crystal; system; theory; remark; stiffness tensor element c44 [GPa]; stiffness tensor element c55 [GPa]; stiffness tensor element c66 [GPa]
polar orthorhombic (Pca21) HfO2 with Gd on 12.5% of the cation sites and Ta on 12.5% of the cation sites; stress-free, one quasi-random Hf24Gd4Ta4O64 cell, single domain, axis 1 the long one and 3 along the polarization as counted from fluorite; LDA; not checked against measurements; 90; 92; 133
HfO2:Sn (Pca2₁, Sn on 12.5% of cation sites); stress-free, one quasi-random Hf28Sn4O64 cell, single domain, axis 1 the long one and 3 along the polarization as counted from fluorite; r2SCAN+rVV10; not checked against measurements; 97; 87; 135
polar orthorhombic ZrO2 containing Sn on 6.25% of cation sites and uncompensated V_O on 3.12% of O sites; stress-free, one quasi-random Zr30Sn2O62 cell, single domain, axis 1 the long one and 3 along the polarization as counted from fluorite; LDA; not checked against measurements; 78; 84; 108
polar o-HfO2 with 6.25% of the cations replaced by Gd and 1.56% of the O sites left vacant as compensation; (111) film at -2% biaxial strain, one quasi-random Hf30Gd2O63 cell, single domain, axis 1 the long one and 3 along the polarization as counted from fluorite; r²SCAN; not checked against measurements; 92; 87; 127
polar orthorhombic (Pca21) HfO2 with Ba on 3.12% of the cation sites and compensating vacancies on 1.56% of the O sites; (001) film at +1% biaxial strain, one quasi-random Hf31BaO63 cell, single domain, axis 1 the long one and 3 along the polarization as counted from fluorite; LDA; not checked against measurements; 91; 88; 120
polar orthorhombic (Pca21) Hf0.5Zr0.5O2 with Mg on 6.25% of the cation sites and compensating vacancies on 3.12% of the O sites; stress-free, one quasi-random Hf15Zr15Mg2O62 cell, single domain, axis 1 the long one and 3 along the polarization as counted from fluorite; HSE06; not checked against measurements; 78; 74; 102
Hf0.5Zr0.5O2:Ge (Pca2₁, Ge on 9.38% of cation sites); stress-free, one quasi-random Zr15Hf14Ge3O64 cell, single domain, axis 1 the long one and 3 along the polarization as counted from fluorite; HSE06; "not checked against measurements; the polar phase is strongly distorted"; 78; 20; 89
polar o-ZrO2 with 12.5% of the cations replaced by Sc and 3.12% of the O sites left vacant as compensation; stress-free, one quasi-random Zr28Sc4O62 cell, single domain, axis 1 the long one and 3 along the polarization as counted from fluorite; r²SCAN; "not checked against measurements; the polar phase is strongly distorted"; 64; 53; 83